When C on O's site next to C on O's site in HfZrO4 (space group Pc) (polar orthorhombic phase, Hf and Zr in alternate (001) planes, charge +1, spin 1/2, on the O site with 2 Hf and 2 Zr at a mean 2.19 Å and the O site with 2 Hf and 2 Zr at a mean 2.19 Å, about C1 symmetry, nucleus: Hf with 6 O at 2.03 to 2.26 Å and 1 C at 2.43 Å, 2.43 Å from the atom with the most spin) is calculated with DFT-HSE06 (remark: hardly checked against measurements for such a metal; this charge is never the stable one; the isotropic part lacks core polarization), the hafnium-177 hyperfine interaction tensor eigenvalue closest to zero is -11.6 MHz, the hafnium-177 hyperfine interaction tensor eigenvalue with the middle absolute value is -12.3 MHz and the principal component of A(¹⁷⁷Hf) with the largest absolute value is -13.6 MHz.
We ran DFT-HSE06 on the Nb_Hf-Mg_Hf associate in monoclinic HfO2 (charge -2, spin 1/2, about C1 symmetry, nucleus: Hf with 7 O at 2.05 to 2.25 Å, 3.39 Å from the atom with the most spin) (remark: hardly checked against measurements for such a metal; the isotropic part lacks core polarization) and found that its hafnium-177 hyperfine interaction tensor eigenvalue closest to zero is 4.36 MHz, its hafnium-177 hyperfine interaction tensor eigenvalue with the middle absolute value is 5.11 MHz and its principal component of A(¹⁷⁷Hf) with the largest absolute value is 6.32 MHz.